Task: estimate the SevenNet-l3i5+D3(BJ) (machine-learned potential) result for rhombohedral CaBaF2 (R-3m) (+0.8% axial strain in the [11-20] direction) (remark: without LO-TO splitting).
Answer: maximum zone-center phonon frequency (no LO-TO splitting) 320 cm-1

Q: What does r2SCAN+D3(BJ)-ATM give for monoclinic La2Ba2O2S3 (C2/m) (remark: doubtful: it includes the strain energy of another functional's geometry)?
A: The formation enthalpy is -2.91 eV/atom.

Task: estimate the mBEEF result for NaAsSe2 (R-3m) (remark: doubtful).
Answer: harmonic mean of the directional hole effective masses 0.788 m0

Task: estimate the HSE06+D3 result for XeF2 (I4/mmm) (at 2 GPa).
Answer: change in cell volume -14.20 %

Q: What does HSE06+D3 give for trigonal HfLi2Br6 (P-31m) (remark: without LO-TO splitting)?
A: The maximum zone-center phonon frequency (no LO-TO splitting) is 272 cm-1.

Task: estimate the hybrid DFT (HSE06) result for Zn3SiAl (P63mc) (on the lattice of Zn3GaAl).
Answer: calculated E_gap 0.00 eV

Task: estimate the MACE-MPA-0 (machine-learned potential) result for monoclinic ZnTeO4 (P2/c) (+3.6% (010) biaxial strain, out-of-plane dimension fixed).
Answer: strain energy E_s 26.48 meV/atom and mean in-plane stress σ_∥ (positive = tensile) 9.123 GPa

Task: estimate the DFT (LDA) result for Al2B4As5P (Cm).
Answer: calculated E_gap 0.00 eV

Task: estimate the DFT-PBEsol result for cubic GaPtCr4S8 (F-43m) (remark: doubtful: the cell is unstable against strain in DFT).
Answer: elastic modulus C11 93.34 GPa, elastic modulus C12 117.3 GPa and elastic modulus C44 28.77 GPa

Q: What does DFT-PBEsol give for zinc-blende SiGe (+1.2% equibiaxial strain in (111))?
A: The lowest zone-center optical phonon frequency (negative if imaginary) is 396.9 cm-1, the Tr(κ_L)/3 at 300 K is 104.9 W/(m·K), the κ_L perpendicular to c at 300 K is 105.1 W/(m·K), the c-axis phonon thermal conductivity κ_ph at T = 300 K is 104.6 W/(m·K) and the mean κ_lat of the monoisotopic crystal at T = 300 K is 147.6 W/(m·K).

Q: What does DFT-PBEsol give for monoclinic LuLaSi2O7 (C2)?
A: The lowest zone-center optical phonon frequency (negative if imaginary) is 60.71 cm-1, the mean electronic dielectric constant ε_∞ is 3.420 and the directionally averaged long-wavelength refractive index is 1.849.

Q: What does DFT (r2SCAN) give for orthorhombic MoHf2Si6 (C222)?
A: The intrinsic resistivity at 300 K is 18.9 μΩ·cm.

Task: estimate the DFT (r2SCAN) result for CaZrIr2 (P4/mmm) (remark: doubtful).
Answer: density of states N(E) averaged over approximately E_F ± 0.2 eV 0.366 states/eV per atom and Fermi velocity averaged over the Fermi surface 5.636 10⁵ m/s

Q: What does DFT (r2SCAN) give for trigonal CdMgSSe (P3m1) (+2% equibiaxial strain in (0001))?
A: The strain energy E_s is 5.550 meV/atom and the mean in-plane stress σ_∥ (positive = tensile) is 1.689 GPa.

Task: estimate the hybrid DFT (HSE06) result for tetragonal GaFe2Ti3 (P4/mmm).
Answer: volume per atom 13.5 Å³/atom

Task: estimate the DFT (r2SCAN) result for monoclinic SnSi4O9 (C2).
Answer: volume per atom 11.2 Å³/atom

Task: estimate the mBEEF result for RuAl2 (Fddd) (+0.75% uniaxial strain along [010]).
Answer: strain energy E_s 0.646 meV/atom and axial stress under uniaxial loading (tensile positive) 2.342 GPa

Experimentally, unstrained NbTe2 (phase not stated) has a band gap of 0 eV (metallic, no gap).
Q: What does SCAN give for 1T-niobium(IV) telluride (P-3m1) (-0.5% axial strain in the [1-100] direction)?
A: The calculated E_gap is 0.00 eV.

Q: What does PET-MAD-S 1.6 (machine-learned potential) give for trigonal Ag2RbFrTe2 (P-3m1) (+3.38% shear deformation between [11-20] and [1-100])?
A: The lowest zone-center optical phonon frequency (negative if imaginary) is 31.99 cm-1.

Task: estimate the MACE-MPA-0+D3(BJ) (machine-learned potential) result for Mg2SeTe (R-3m) (remark: without LO-TO splitting).
Answer: maximum zone-center phonon frequency (no LO-TO splitting) 295 cm-1

Q: What does DFT-PBEsol give for trigonal Pb2GeSn (P3m1)?
A: The bulk elastic modulus is 38 GPa.

Q: What does OFR2 give for tetragonal Sn2InAu2Sb (P-4m2)?
A: The calculated E_gap is 0.00 eV.

Q: What does PET-MAD-S 1.6 (machine-learned potential) give for monoclinic VLiNa2S2Se2 (P2)?
A: The volume per atom is 35.1 Å³/atom.

Task: estimate the hybrid DFT (HSE06) result for rhombohedral cesium hexafluoroaurate(V) (R-3) (-1% equibiaxial strain in (10-10)).
Answer: calculated direct band gap 4.525 eV

Q: What does hybrid DFT (HSE06) give for orthorhombic GaZnAu2La (F222)?
A: The calculated E_gap is 0.00 eV.

Q: What does r2SCAN+rVV10 give for monoclinic InOsOCl4 (C2/m)?
A: The density of states N(E) averaged over approximately E_F ± 0.2 eV is 0.307 states/eV per atom.

Q: What does DFT (r2SCAN) give for tetragonal Cs2PoBr5Cl (I4mm)?
A: The volume per atom is 37.9 Å³/atom.

Q: What does HSE06+D3 give for TiSe2Cl2 (P-1)?
A: The calculated E_gap is 1.82 eV.

Q: What does DFT (r2SCAN) give for orthorhombic MoW2Nb2Ta (Amm2)?
A: The intrinsic resistivity at 300 K is 7.3 μΩ·cm.

Task: estimate the DFT (LDA) result for trigonal Zr2SSeTe2 (P3m1).
Answer: lowest zone-center optical phonon frequency (negative if imaginary) 27.73 cm-1

Q: What does PET-MAD-S 1.6+D3(BJ) (machine-learned potential) give for hexagonal GaTlSSe (P63mc) (+3.6% (0001) biaxial strain, out-of-plane dimension fixed) (remark: without LO-TO splitting)?
A: The maximum zone-center phonon frequency (no LO-TO splitting) is 266 cm-1.

Task: estimate the HISS result for monoclinic CdSr2B2O6 (C2/m).
Answer: average electron effective mass 0.47 m0